Calculated properties

ZrPtGa2 [Pnma], neutral Pt-on-Zr antisite, 32-atom cell, from the pure elements; PBEsol; E_form: 2.39 eV
SnLiBr₃(010) surface [#11], 4.3 Å film; HISS; IP: 7.13 eV
AlNb₆HfC₄ [#187], neutral missing niobium atom (v_{Nb}) (site 3 of 3), 48-atom cell, from the pure elements; PBEsol; E_form: 5.72 eV
Al₃Ga₂CuY₃ [#157], neutral yttrium antisite on the gallium site (Y_{Ga}), 27-atom cell; r²SCAN+SOC; near-Fermi-level density of states (DOS, window half-width ≈ 0.4 eV): 0.448 states/eV per atom
Rb2SrCaAs2 [P-4m2], Si substituting for As, 1 in 8; DD-PBE0; computed widest DOS gap near the Fermi level EF: 1.168 eV; computed energy gap between occupied and unoccupied states: 1.168 eV; net spin magnetisation per cell: 1 μ_B
PtFeLaB₂ [#22]; r2SCAN; arithmetic mean of the Voigt and Reuss shear moduli: 82.88 GPa; Young's modulus (Voigt–Reuss–Hill average): 206.8 GPa; isotropic Poisson ratio (VRH): 0.248; aggregate compressional wave velocity VP: 5.157 km s⁻¹; polycrystalline transverse sound velocity: 2.987 km s⁻¹; ΘD (elastic): 402.8 K
RhNbTaTi [#216]; HSE06; computed Eg: 0.00 eV
NiKCs₂F₆(110) surface [#225], 9.4 Å film; PBEsol (remark: doubtful: the cell isn't fully relaxed); conduction band minimum below the vacuum level: 4.96 eV